Calculated properties

formula; space group; system; functional; result
SnIn2Cu2S5; P1; -; r2SCAN+rVV10; "ρ_calc 4.80 g/cm³; energy above the convex hull of competing phases 32 meV per atom; cohesive energy per atom 3.82 eV atom⁻¹"
Al2TiB6; P6/mmm; -; r²SCAN; "shear elastic modulus 147 GPa; Young modulus 359 GPa"
Ba10O9; P4/mmm; -; r2SCAN+rVV10; magnetic moment per atom 0.00 μB/atom
Al7Ti(001); P4/nmm; -; r²SCAN; surface energy σ 1.04 J m-2
Ti2LuLaO5S2(101); I4mm; -; r²SCAN; surface energy σ 0.98 J m-2
CsHgAlSe3; P21/c; -; HSE06; calculated smallest direct band-gap energy E_g,dir 2.94 eV
ScSbS3; Pnma; -; r2SCANh; V/N 23.7 A^3/atom
RuIr2ZnGa2Ge2; Pnna; -; Boltzmann equation in the hybrid HSE06; "wave-like tunneling fraction of κ_L at 300 K from the Boltzmann transport equation with HSE06 20.59 %; mean relative phonon linewidth at 300 K (HSE06) 2.5 %; Tr(κ_ph)/3 at 300 K at the HSE06 level 1.95 W m⁻¹ K⁻¹"
MgYCaSi2; Pnma; -; r²SCAN; V/N 22.5 A^3/atom
NbTaO5; Cc; -; r2SCANh; "electronic contribution to the dielectric constant 5.07; lowest zone-centre optical mode frequency 94 1/cm"
Ni4AsO8PF2; P2_1/c; -; r2SCAN+U; ρ_calc 4.73 g/cm³
ReW2C3(21-31); P-62c; -; GGA-PBEsol; surface energy σ 4.13 J m-2
Mn3Bi2Sb; P63/mmc; (11-22) surface; r²SCAN; surface energy σ 0.77 J m-2
Ca3V2O8; P21/c; -; GGA-PBEsol; "shear elastic modulus 18 GPa; Young modulus 48 GPa"
ReMo; P4_2/mmc; -; r²SCAN; "shear elastic modulus 131 GPa; Young modulus 347 GPa"
Ga2AgSi2As5; C2; temperature: 300, grain: 50; Boltzmann equation in PET-MAD, on a structure that the potential relaxed and DFT didn't; "average phonon thermal conductivity at 300 K from Boltzmann transport with an ML potential 6.24 W m⁻¹ K⁻¹; lattice thermal conductivity (LTC) along the highest-LTC direction, MLFF-based BTE, 300 K 6.70 W m⁻¹ K⁻¹; MLIP-BTE phonon thermal conductivity at 300 K, minimised over all directions 5.84 W m⁻¹ K⁻¹; highest-to-lowest directional ratio of lattice thermal conductivity κ_l at 300 K obtained by solving the BTE with a machine learning potential (MLP) 1.15; mean phonon thermal conductivity κ_ph at 300 K for isotopically pure material (Boltzmann transport, machine-learned force field) 6.28 W m⁻¹ K⁻¹; mean frequency-normalised phonon linewidth at 300 K from MLIP-based Boltzmann transport 0.94 %"